Calculated properties

crystal; symmetry; system; method; result
cubic AcGaO3; Pm-3m; carriers: electrons; a calculation of masses (PBEsol's bands fitted to HSE06's, without spin-orbit coupling); minimum vertical separation between the two lowest conduction bands near the CBM (HSE06) 0.40 eV
CaMgNiH4; P213; carriers: electrons; a calculation of masses (PBEsol's bands fitted to HSE06's, without spin-orbit coupling); "minimum vertical separation between the two lowest conduction bands near the CBM (HSE06) 0.00 eV; limited electron density-of-states effective mass (HSE06) 6.99 m_e"
PbZnGeSe4; I222; carriers: electrons; a calculation of masses (PBEsol's bands fitted to HSE06's, with spin-orbit coupling); "minimum vertical separation between the two lowest conduction bands near the CBM (HSE06) 0.70 eV; min[E_CB2(k) − E_CB1(k)] for k near the CBM (HSE06, up to 5 eV) 0.7 eV"
tetragonal Al2SrTe4; I422; carriers: electrons; a calculation of masses (PBEsol's bands fitted to HSE06's, without spin-orbit coupling); minimum vertical separation between the two lowest conduction bands near the CBM (HSE06) 1.47 eV
hexagonal NaO2Y; P63/mmc; carriers: electrons; a calculation of masses (PBEsol's bands fitted to HSE06's, without spin-orbit coupling); minimum vertical separation between the two lowest conduction bands near the CBM (HSE06) 1.33 eV
hexagonal KO2Y; P63/mmc; carriers: electrons; a calculation of masses (PBEsol's bands fitted to HSE06's, without spin-orbit coupling); minimum vertical separation between the two lowest conduction bands near the CBM (HSE06) 0.67 eV
trigonal I2Pb2Te; P-3m1; carriers: electrons; a calculation of masses (PBEsol's bands fitted to HSE06's, with spin-orbit coupling); "minimum vertical separation between the two lowest conduction bands near the CBM (HSE06) 1.19 eV; min[E_CB2(k) − E_CB1(k)] for k near the CBM (HSE06, up to 5 eV) 1.19 eV"
chalcopyrite As2SiZn; I-42d; carriers: both; a calculation of masses (PBEsol's bands fitted to HSE06's, with spin-orbit coupling); "minimum vertical separation between the two lowest conduction bands near the CBM (HSE06) 0.17 eV; average effective mass of holes with the HSE06 hybrid functional 0.37 m_e; minimum effective mass of holes over all directions at the HSE06 level 0.29 m_e; HSE06 hole effective mass along the heaviest direction 0.42 m_e; HSE06 density-of-states hole mass mdh 0.35 m_e; assured hole density-of-states effective mass (HSE06) 0.35 m_e"
orthorhombic Ca2HfS4; Pbam; carriers: electrons; a calculation of masses (PBEsol's bands fitted to HSE06's, without spin-orbit coupling); minimum vertical separation between the two lowest conduction bands near the CBM (HSE06) 0.00 eV
SrMg5As4; P-3m1; carriers: electrons; a calculation of masses (PBEsol's bands fitted to HSE06's, without spin-orbit coupling); "minimum vertical separation between the two lowest conduction bands near the CBM (HSE06) 0.17 eV; limited electron density-of-states effective mass (HSE06) 1.64 m_e"
defect chalcopyrite CdIn2Te4; -; carriers: electrons; a calculation of masses (PBEsol's bands fitted to HSE06's, with spin-orbit coupling); minimum vertical separation between the two lowest conduction bands near the CBM (HSE06) 0.63 eV
tetragonal AsOYZn; P4/nmm; carriers: electrons; a calculation of masses (PBEsol's bands fitted to HSE06's, with spin-orbit coupling); minimum vertical separation between the two lowest conduction bands near the CBM (HSE06) 0.10 eV